Computed values

| Formula | Symmetry | Case | Method | Result | measured |
|---|---|---|---|---|---|
| NiF3 | P2/m | - | r2SCAN+U | ρ 3.52 g cm⁻³; energy relative to competing phases 58 meV atom⁻¹; D(E_F) 0.08 per eV per atom | - |
| LuYBr3 | C2/m | - | r2SCAN+rVV10 | E_f -1.7 eV per atom | - |
| FeF2 | I-42d | start: HSE06 | G₀W₀@HSE06 | bandgap from single-shot GW on top of HSE06 5.04 eV; spin-conserving E_g^dir (G0W0/HSE06) 5.25 eV; exchange splitting of the conduction band minimum from G0W0 on top of HSE06 0.00 eV; splitting between majority- and minority-spin valence band edges in HSE06-based G0W0 0.00 eV | - |
| CsCl-type ZrOs | - | - | r²SCAN | bulk modulus 220 GPa | - |
| C4S6 | P2_1/c | - | r2SCAN+D4 | ρ 2.07 g cm⁻³; energy relative to competing phases 317 meV atom⁻¹ | - |
| Sr2CoPoO6 | P21/c | - | r2SCAN+U | E_f -2.0 eV per atom | - |
| Ba2HfReO6 | P4/mmm | - | r²SCAN | largest atomic magnetic moment 1.27 μ_B; μ_0M_s 0.23 T | - |
| CsMnAs | P4/nmm | - | r²SCAN | shear modulus of elasticity 15 GPa; E 36 GPa | - |
| Na3PO4 | I-42m | - | a learned potential, harmonic, on a structure that the potential relaxed and DFT didn't | wavenumber of the lowest-lying q = 0 optical phonon computed with an ML potential (negative for an unstable mode) 136 cm-1; highest zone-centre mode wavenumber from an ML force field neglecting LO/TO splitting 1023 cm-1; lowest phonon frequency at cell-doubling wavevectors from a machine-learning potential (negative if imaginary) 25 cm-1; most negative phonon frequency (MLIP, 0 if no imaginary modes) 0 cm-1; highest phonon wavenumber calculated with a machine-learning force field 1106 cm-1; ⟨ω_ph⟩ (ML potential) 404 cm-1 | - |
| RbTlSbF5 | Cm | - | r2SCAN+rVV10 | E_f -2.6 eV per atom | - |
| GdRhO3 | Cmcm | - | r²SCAN | bulk modulus 212 GPa | - |
| CrHfS3 | Pna2_1 | - | r²SCAN | E_f -1.3 eV per atom | - |
| (PO2I2)(P2I5) | P1 | - | optB86b-vdW | total magnetic moment per atom 0.0 Bohr magnetons per atom | - |
| ZrIn4 | Cmcm | - | r²SCAN | volume 23 Å^3/atom | - |
| SiO2 | R-3 | - | r²SCAN | E_f -3.0 eV per atom | SiO2 (alpha quartz, P3121): formation enthalpy -910.94 kJ/mol |
| Cs3Au3Sb2 | Cmcm | - | r²SCAN | ρ 6.29 g cm⁻³; energy relative to competing phases -44 meV atom⁻¹ | - |